r²SCAN+U gives Rb2Mn3O4 (space group C2/c) a B/G of 2.06, a longitudinal wave velocity of 4.36 km s⁻¹, a shear wave velocity of 2.36 km s⁻¹, a mean sound velocity vm of 2.64 km s⁻¹, a Debye temperature of 308 K and a lower limit of lattice thermal conductivity of 0.78 W/mK.
DFT-r2SCAN gives Ni6IrCu (space group P4/mmm) (remark: metallic, and in good metals electrons carry most of the heat) a B/G of 2.16, a longitudinal wave velocity of 5.63 km s⁻¹, a shear wave velocity of 3.01 km s⁻¹, a mean sound velocity vm of 3.36 km s⁻¹, a Debye temperature of 447 K and a lower limit of lattice thermal conductivity of 1.3 W/mK.
DFT-r2SCAN predicts that Nb5VMn4 intermetallic (space group P4/mmm, tetragonal) (remark: metallic, and in good metals electrons carry most of the heat) has a B/G of 2.29, a longitudinal wave velocity of 6.32 km s⁻¹, a shear wave velocity of 3.32 km s⁻¹, a mean sound velocity vm of 3.72 km s⁻¹, a Debye temperature of 453 K and a lower limit of lattice thermal conductivity of 1.2 W/mK.
r²SCAN+U gives Mg2MnSnO6 (space group R3) a B/G of 1.74, a longitudinal wave velocity of 8.06 km s⁻¹, a shear wave velocity of 4.60 km s⁻¹, a mean sound velocity vm of 5.11 km s⁻¹, a Debye temperature of 700 K and a lower limit of lattice thermal conductivity of 2.0 W/mK.